CePdAs in P63/mmc by DFT-r2SCAN → occupation n_4s per As atom 1.5, centroid of the occupied As 4s PDOS (EF = 0) -11.63 eV, occupation n_4p per As atom 3.8, centroid of the occupied As 4p PDOS (EF = 0) -3.49 eV
monoclinic Li2Mn2Cl7 in C2/m, No. 12 by r2SCAN+U+rVV10 → occupation n_3d per Mn atom 5.1, normalized first moment of the occupied Mn 3d projected density of states about the VBM -3.28 eV, occupation n_3p per Cl atom 5.6, normalized first moment of the occupied Cl 3p projected density of states about the VBM -2.14 eV
rhombohedral Au4Zn2AlSn in R-3m, No. 166 by DFT-r2SCAN → occupation n_5d per Au atom 9.7, centroid of the occupied Au 5d PDOS (EF = 0) -5.23 eV, occupation n_3d per Zn atom 10, centroid of the occupied Zn 3d PDOS (EF = 0) -7.89 eV, occupation n_3p per Al atom 2.7, centroid of the occupied Al 3p PDOS (EF = 0) -4.84 eV
hexagonal CaRh4Ga6 in P-6m2, No. 187 by DFT-r2SCAN → occupation n_4d per Rh atom 8.5, centroid of the occupied Rh 4d PDOS (EF = 0) -2.58 eV, occupation n_4s per Ga atom 1.1, centroid of the occupied Ga 4s PDOS (EF = 0) -6.65 eV, occupation n_4p per Ga atom 2.0, centroid of the occupied Ga 4p PDOS (EF = 0) -3.65 eV
TiTaCuAu in P4mm by DFT-r2SCAN → occupation n_3d per Ti atom 2.9, centroid of the occupied Ti 3d PDOS (EF = 0) -2.07 eV, occupation n_5d per Ta atom 4.1, centroid of the occupied Ta 5d PDOS (EF = 0) -2.40 eV, occupation n_3d per Cu atom 9.6, centroid of the occupied Cu 3d PDOS (EF = 0) -3.67 eV
tetragonal CaCo2GeAs in I4mm, No. 107 by DFT-r2SCAN → occupation n_4s per As atom 1.6, centroid of the occupied As 4s PDOS (EF = 0) -12.15 eV, occupation n_4p per As atom 4.0, centroid of the occupied As 4p PDOS (EF = 0) -4.39 eV
La4FeGa in P-1 by DFT-r2SCAN → occupation n_5d per La atom 2.3, centroid of the occupied La 5d PDOS (EF = 0) -1.30 eV, occupation n_4f per La atom 0.1, centroid of the occupied La 4f PDOS (EF = 0) -0.90 eV, occupation n_3d per Fe atom 6.7, centroid of the occupied Fe 3d PDOS (EF = 0) -2.44 eV
Sr2Pd3CuGe4 in P-4m2 by DFT-r2SCAN → occupation n_4d per Pd atom 9.3, centroid of the occupied Pd 4d PDOS (EF = 0) -3.57 eV, occupation n_3d per Cu atom 9.7, centroid of the occupied Cu 3d PDOS (EF = 0) -3.18 eV, occupation n_4s per Ge atom 1.6, centroid of the occupied Ge 4s PDOS (EF = 0) -8.60 eV